{"compound": "CsNa2CuO2", "space_group": "I4/mmm", "system": "neutral Cs vacancy, 30-atom cell", "method": "DFT-LDA", "total spin magnetic moment of the cell [Bohr magnetons]": 1, "maximum site-projected spin moment [Bohr magnetons]": 0.077}
{"compound": "orthorhombic Al2SiO5", "space_group": "Pnnm, orthorhombic", "system": "H_O (site 4 of 4), 1 of 20 replaced", "method": "TASK", "total spin magnetic moment of the cell [Bohr magnetons]": 0.997, "maximum site-projected spin moment [Bohr magnetons]": 0.123}